Zr9Cu2P4 (P4/mbm) was studied in DFT-r2SCAN, where its volume equals 18 Å³/atom.
Within DFT-r2SCAN, SrZnAl (Pnma) is found to have a volume of 24 Å³/atom.
V6WMo2 (Fmmm) was studied in DFT-r2SCAN, where its volume equals 14 Å³/atom.
Within DFT-r2SCAN, Y$_{3}$BC$_{3}$ (Cmcm, #63) is found to have a volume of 15 Å³/atom.
C13H15BrO3 (P21) was studied in r2SCAN+rVV10, where its volume equals 10 Å³/atom.
CaSc$_{2}$Rh$_{3}$ (P4/mmm, #123) was studied in DFT-r2SCAN, where its volume equals 18 Å³/atom.
Within DFT-r2SCAN, Ag$_{12}$AlSn$_{3}$ (P4/mmm, #123) is found to have a volume of 18 Å³/atom.
Within r2SCAN+rVV10, RbGa2Bi2 (I4/mmm) is found to have a volume of 33 Å³/atom.